Computed values

Within PBEsol, a single V adatom on Pd(100) (remark: the same calculation in r2SCAN+rVV10 missed its lab check on metal adatoms; one such structure, met by chance) is found to have an adsorption energy from the free atom, once it has entered or rearranged the surface of -6.834 eV.
Within r2SCAN+rVV10, an individual Fe adatom on the (2×1) reconstruction of Si(100) with all dimer atoms singly H-terminated (remark: this method missed its lab check on metal adatoms; one such structure, met by chance) is found to have an adsorption energy from the free atom, once it has entered or rearranged the surface of -3.214 eV.
a single W adatom on Cu(100) with Ru in a quarter of its top layer was studied in PBEsol (remark: the same calculation in r2SCAN+rVV10 missed its lab check on metal adatoms; a lower site may have been missed; the added element's arrangement is assumed; one such structure, met by chance), where its adsorption energy from the free atom, once it has entered or rearranged the surface equals -8.281 eV.